HISS run on missing O atom near the interface of Al2O3 on In0.5Ga0.5As(001) terminated by cations, 3.3 Å into the amorphous Al2O3 from interface 2, the lower cation-terminated (001) face of In0.5Ga0.5As against Al2O3, at a site bonded to 3 Al (remark: one site in one model; shallow levels aren't counted; a nearby site is lower; a lower state of another sort isn't counted; a lower structure may be missing) finished: stable charge across the gap of In0.5Ga0.5As = 2 e